Computed values

When TiPt$_3$Se$_6$Te$_2$ (P3m1) is calculated with rev-vdW-DF2, the electronic density of states near the Fermi level (within about 0.4 eV) is 0.447 states/eV per atom, the near-E$_F$ spin polarization is 6.61 % and the largest local magnetic moment (spin contribution) is 0.132 Bohr magnetons.
We ran WC on Pb$_4$GeSi$_7$ (P3m1) (remark: doubtful: the cell's symmetry or starting geometry may have kept it from a lower structure) and found that its electronic density of states near the Fermi level (within about 0.4 eV) is 0.412 states/eV per atom.
We ran AM05 on Ca$_3$RuS$_6$ (R$\bar{3}$c) and found that its electronic density of states near the Fermi level (within about 0.4 eV) is 0.661 states/eV per atom.
When Nb2AlW12 (I4/m) is calculated with r2SCAN+SOC, the electronic density of states near the Fermi level (within about 0.4 eV) is 0.511 states/eV per atom.
When Fe$_3$Co$_2$Ni$_7$ (C2) (+2% biaxial strain in (001), no Poisson relaxation) is calculated with hybrid DFT (HSE06), the electronic density of states near the Fermi level (within about 0.4 eV) is 0.222 states/eV per atom, the near-E$_F$ spin polarization is -0.03 % and the largest local magnetic moment (spin contribution) is 3.402 Bohr magnetons.
When Nb$_2$CoAl$_4$ (Cm) (ferromagnetic) is calculated with r2SCAN+rVV10, the electronic density of states near the Fermi level (within about 0.4 eV) is 0.415 states/eV per atom, the near-E$_F$ spin polarization is -12.06 % and the largest local magnetic moment (spin contribution) is 1.497 Bohr magnetons.
When Y3Pd2Mg7 (R-3m) is calculated with DFT (r2SCAN), the electronic density of states near the Fermi level (within about 0.4 eV) is 0.789 states/eV per atom.
We ran DFT-PBEsol on NiVO$_4$ (P2/c) (uniaxially strained by -2.25% along [010]) and found that its electronic density of states near the Fermi level (within about 0.4 eV) is 0.434 states/eV per atom, its near-E$_F$ spin polarization is 32.07 %, its largest local magnetic moment (spin contribution) is 0.576 Bohr magnetons, its total energy per atom referenced to zero strain is 3.493 meV per atom and its uniaxial stress σ (positive in tension) is -5.376 GPa.